| compound | space group | system | method | result |
|---|---|---|---|---|
| TaS | No. 194 | - | HSEsol | cell volume per atom 14.8 Å³ per atom |
| Sn9Si | No. 160 | +1% biaxial strain parallel to (0001) | r2SCAN+SOC | density of states N(E) averaged over approximately E_F ± 0.2 eV 0.036 states/eV per atom |